First-principles data

Calculations on the initial uptake of MoO2Cl2 after the inhibitor hexafluoroacetylacetone (enol) (100 Pa; a layer with a one-molecule gap in each cell wherever it stays) on bare Mo(110) versus amorphous Si3N4 with 4.3 NH2 and 4.3 NH per nm² (precursor at 10 Pa) with transition-state theory on r²SCAN+rVV10 (no better than guessing on published processes) (remark: this method missed its lab check on sticking probabilities; first steps on ideal surfaces, not a film's selectivity; one patch of a glass that a learned potential made; the slab has a lower form; this approach missed its lab check on selectivity; uptake on Mo(110) may be too high; uptake on Si3N4 is rough) yield a log10 of the uptake rate ratio of Mo(110) to Si$_{3}$N$_{4}$ at 250 °C of 4.7, a log10 of the uptake rate ratio of Mo(110) to Si$_{3}$N$_{4}$ at 400 °C of 4.6 and a log10 of the uptake rate ratio of Mo(110) to Si$_{3}$N$_{4}$ at 550 °C of 4.5.